Computed values

Ti2CoNi3Al6 (space group I4mm) by LDA (remark: doubtful: it includes the strain energy of another functional's geometry) => mixing enthalpy with respect to P4/mmm TiNi2Al3 and P4/mmm TiCo2Al3 8.841 meV per atom